Simulation summary

hydroxylated wurtzite ZnO(10-10) slab bearing 3.0 terminal OH groups, 3.0 bridging OH groups and 3.0 H2O molecules per square nanometer, band of the bend of OH bonded to three Zn (the higher in wavenumber of 2 such; 4 modes per cell), 1.3 nm² cell | rev-vdW-DF2 (remark: not checked against measurements) | IR band intensity per simulation cell (electric field along the surface normal): 5.6 km/mol
pristine C54 TiSi2(001), surface Si atom (bonded to 2 Si and 4 Ti, and to Si of the adsorbate; 0.1 Å above the adsorbate-free surface's top heavy atom) beside intact adsorbed Si2Cl6, coverage 0.64 per nm² | r2SCAN on r2SCAN+rVV10 geometries (remark: the thin slab distorts; the surface is metastable, as it has a lower form; partly dissociated, with a bond stretched by over 18%; at best metastable, as a reacted form is lower; a bond of the surface opens) | ground-state Bader charge of Si: -0.28 e | Q_Bader of Si (final state, incl. core-hole charge): -1.04 e
the gas-phase dissociative ionization e⁻ + FeOF2 → FeOF + F⁺ + 2 e⁻ | CCSD(T)//ωB97X-D3(BJ) (remark: not checked against measurements; some of this molecule's thresholds have a large triples correction; a ground state's spin is unsure) | thermodynamic threshold (T = 0 K): 20.88 eV
β-Si3N4(0001) with 6.0 NH2 and 6.0 NH per nm², C atom (in C7H9Ru; bonded to 2 H and 2 C) of the adsorbed product of the step N-H* + Ru(EtCp)2 → N-Ru(EtCp)* + EtCpH, coverage 0.67 per nm² | r2SCAN ΔSCF on r2SCAN+rVV10 geometries (remark: its lab check passed, but had no case like this; the product may have lower forms) | C 1s binding energy (referenced to the vacuum level of the adsorbate-free surface, calibrated to one measured line): 289.38 eV
reaction Ni(Me-amd)* + H* → Ni* + HMe-amd* on Ni/Si-terminated NiSi(111), HMe-amd: N,N'-dimethylacetamidine, Me-amd: N,N'-dimethylacetamidinate | rev-vdW-DF2 (remark: this method missed its lab check; the saddle is only one stage's, and another may be higher; DFT didn't follow the whole path) | Ea relative to separately adsorbed reactants: 1.49 eV
amorphous In-Ga-Zn oxide (In:Ga:Zn = 1:2:1), O atom (neighbours Ga at 1.86 Å (which has 5 O), Zn at 1.88 Å (4 O), In at 2.20 Å (5 O); 3.08 Å from the defect) at an O vacancy (charge 0; the missing O was bonded to 3 In; nearest metals In at 1.8 Å, In at 2.0 Å, In at 2.6 Å, Ga at 3.4 Å and Ga at 4.0 Å), 1 eV broadening, energy scale calibrated to ZnO's measured peak | r2SCAN with a full core hole (remark: not checked against measurements; a learned potential made the glass; includes a lasting rearrangement of the glass) | σ_peak (O K-edge absorption, 1st of 5 peaks): 0.84 Mb | oxygen K-edge photoabsorption cross section at peak 2 of 5: 0.84 Mb | photoabsorption cross-section σ at the 3rd of 5 O K-edge peaks: 0.74 Mb | oxygen K-edge X-ray absorption cross section at peak 4 of 5: 0.61 Mb | oxygen K-edge X-ray absorption cross section at peak 5 of 5: 0.57 Mb
substrate-free alpha-Al2O3 film (R-3c corundum) with (0001) orientation and 8 layers of cations, indexed on a 4.8 × 4.8 × 13.0 Å cell, bare | one-shot HSE06 on r2SCAN+rVV10 orbitals and geometries (remark: not checked against measurements) | surface energy σ (mean of both faces): 1.7 J/m² | energy relative to the bulk α (corundum, R-3c) phase: 265.9 meV per cation
PbPdCa (P-62m), r2SCAN structure | HSE06 | (ρ₀λ)_a, constant mean free path: 23.0 ×10⁻¹⁶ Ω m² | c-axis ρ₀λ figure of merit in the constant-mean-free-path approximation: 16.9 ×10⁻¹⁶ Ω m² | ρ·λ (constant-MFP model, with ρ taken as 3/Tr σ): 20.5 ×10⁻¹⁶ Ω m²
methylated a-SiO2 representing SiOCH, with surface densities of 2.8 nm⁻² for Si-CH3 and 1.4 nm⁻² for OH, reaction OH* + MeSH → SMe* + H2O (MeSH = methanethiol), 1.45 nm² cell | r2SCAN+rVV10 (remark: one patch of a glass that a learned potential made; the slab may have a lower form) | Bader charge of the reacting Si atom at the transition state: 3.27 e | Bader charge of the reacting O atom at the transition state: -1.33 e | Bader charge of the reacting S atom at the transition state: -0.59 e | Bader charge of the reacting H atom at the transition state: 0.54 e
dissociative ionization of gaseous CoCl2(PH3) by electron impact to give CoCl2 + PH3⁺ + 2 e⁻ | ωB97M-V//ωB97X-D3(BJ) (remark: not checked against measurements) | thermodynamic threshold (T = 0 K): 10.47 eV
a vacancy of Ta in amorphous TaB2, mean over sites | PBEsol on r2SCAN geometries (remark: not checked against measurements; a learned potential made the glass; sites were chosen for an easy hop of the host's atom) | energy barrier for a neighboring Ta atom to hop into the vacancy: 1.97 eV
reaction of [CrOF4(H2O)] with HF in water to give [CrF5(OH)] and H2O | r2SCAN-D4/SMD//B3LYP-D4 with no outer waters (remark: not checked against measurements, and ωB97M-V/SMD's mean absolute error on binding constants is 8.1 log units) | log10 equilibrium constant (25 °C): -28.8